Computed values

Formula & Symmetry & Case & Theory & Result \\
\hline
rock-salt hafnium nitride & Fm-3m & +1% biaxial strain in the (111) plane & PBEsol & ρλ perpendicular to the c-axis 6.553 10⁻¹⁶ Ω m²; c-axis resistivity scaling figure of merit (ρ0λ) 6.798 10⁻¹⁶ Ω m²; strain energy Es 3.436 meV per atom; ⟨σ∥⟩ (tension positive) 4.723 GPa \\
AlAg2Zn2 & I4/mmm & - & PBEsol & ρλ perpendicular to the c-axis 7.732 10⁻¹⁶ Ω m²; c-axis resistivity scaling figure of merit (ρ0λ) 10.14 10⁻¹⁶ Ω m²; Poisson's ratio from the Hill-averaged bulk and shear moduli 0.371; longitudinal wave velocity of the polycrystalline aggregate 4.187 km/s; transverse elastic wave velocity in the polycrystal 1.897 km/s; Debye temperature from elastic constants 255.2 K \\
Ga2CuBa & R-3m & - & r2SCAN & ρλ perpendicular to the c-axis 11.85 10⁻¹⁶ Ω m²; c-axis resistivity scaling figure of merit (ρ0λ) 19.19 10⁻¹⁶ Ω m² \\
ZnZrY2 & P4mm & on the lattice of Sc2ZrZn & r2SCAN & ρλ perpendicular to the c-axis 10.10 10⁻¹⁶ Ω m²; c-axis resistivity scaling figure of merit (ρ0λ) 17.15 10⁻¹⁶ Ω m² \\